According to r2SCAN+rVV10//rev-vdW-DF2, the reaction SiFI* → SiI* + F* on Si-terminated PtSi(011) (axes b < a < c) (remark: not checked against measurements) has a reaction energy at infinite separation of the adsorbed species of -0.60 eV.
According to RPBE//rev-vdW-DF2, Rh(111) with adsorbed Zn(C2H5)F (remark: the same calculation in rev-vdW-DF2 missed its lab check; some starts fell apart, so it may be short-lived) has a chemisorption or physisorption energy (negative if bound) of -0.32 eV and an E_form using solid Zn and CH4, HF and H2 gases as references of 1.34 eV.
According to B3LYP-D4/C-PCM, the intermediate in the aqueous cleavage of the Si-H bond of SiH(SiH3)2-H (a cluster model of silicon) by water (helped by NH3) (3 further explicit waters, etchant at 1 mol/L, associative path; at this point: adduct) has an internuclear distance of the scissile Si–H bond to the leaving group of 1.498 Å, a new-bond length d(Si–O) of 1.939 Å and a ∠(new ligand–central atom–leaving group) of 88 deg.
According to r2SCAN + transition-state theory with r2SCAN vibrations, interstitial Al in Al6Re (space group Cmcm) (remark: this method missed its lab check on diffusion in compounds) has a log10(D_defect,a / cm² s⁻¹) at 300 °C of -8.1.